DFT results

r2SCAN+rVV10 predicts that TiHf3Se8 (space group P2/m) (remark: doubtful: it includes the strain energy of another functional's geometry) has a formation energy of -1.48 eV per atom.
r2SCAN+D3(BJ) predicts that BaMg2PtAu (space group I4mm) has a cell volume per atom of 23.4 Å^3/atom.
rVV10 gives a two-dimensional crystal of CaMnCl6 (space group C2) (2 monolayers) an ionisation energy of 7.83 eV.
DFT (PBEsol) predicts that S substituting for O in Ba2OsBiO6 (space group R-3) (1 in 18) (remark: not the ground state; doubtful: two programs disagree under PBEsol) has a M_tot per cell of 9 μ_B.
DFT (PBEsol) predicts that a (100) slab of La3AlO (space group Cmcm) (slab thickness = 3.8 Å) has a DOS within ~0.2 eV of E_F of 1.685 states/eV per atom.
DFT-LDA gives a (001) slab of Al2Ge2O7 (space group C2/c) (slab thickness = 13.7 Å) (remark: doubtful: it includes the strain energy of another functional's geometry) a surface energy of 1.41 J/m².
DFT (PBEsol) gives TiMnFePt (space group F-43m) an a-axis length of 5.987 angstrom.
optB88-vdW predicts that Ti9Ge2Te16 (space group R3m) (large pair separation) has a DOS within ~0.4 eV of E_F of 0.555 states/eV per atom.
r2SCAN meta-GGA gives a neutral Li interstitial defect in RbGeSbBr6 (space group P312) (27-atom simulation cell, with respect to the elemental phases) (remark: doubtful: the cell's symmetry or starting geometry may have kept it from a lower structure) an E_f of -0.89 eV.
r2SCAN meta-GGA gives a Mg dopant on a Cd site (site 4 of 4) in Cd2HgTe3 (space group P3m1) (sublattice concentration 1/12) an a-axis length of 4.639 angstrom, a lattice parameter c of 22.69 angstrom, an average nearest-neighbor distance at the 4-coordinate dopant site of 2.803 angstrom and a relative change in volume per atom of -0.209 %.
PET-OMat-S (machine-learned potential) predicts that a neutral Mg vacancy (site 2 of 4) in Mg8YZn4 (space group C2/m) (52-atom simulation cell, with respect to the elemental phases) has an E_f of 0.87 eV.
r2SCAN meta-GGA predicts that a (100) slab of HfNb2IrO8 (space group Cmmm) (slab thickness = 10.2 Å) has a mean nearest-neighbour distance of 1.964 angstrom, an extent of the slab's atomic coordinates along the surface normal of 9.461 angstrom and a shortest nearest-neighbor distance of 1.865 angstrom.